An O atom (bonded to 3 In and 1 Zn; 3.36 Å from the defect) at interstitial H (charge +1; as a hydroxyl; nearest metals Ga at 2.4 Å, Ga at 2.6 Å, In at 2.7 Å, In at 2.8 Å and In at 2.8 Å) in amorphous InGaZnO₄ (a-InGaZnO₄) was studied in LAK on r2SCAN geometries (remark: such values missed their lab check; a learned potential made the glass), where its ¹⁷O quadrupolar coupling constant C_Q equals 3.42 MHz.

gaseous CCl2I2⁺ (doublet, rearranged, cation of: dichlorodiiodomethane) was studied in ωB97X-D3(BJ), where its net atomic charge of carbon in the Hirshfeld scheme equals -0.02 e, its Hirshfeld net atomic charge on each chlorine equals 0.10 e, its Hirshfeld net atomic charge on each iodine equals 0.41 e, its C Hirshfeld spin population equals 0.03, its Hirshfeld spin population ρ_spin of each Cl equals 0.00 and its Hirshfeld spin population ρ_spin of each I equals 0.49.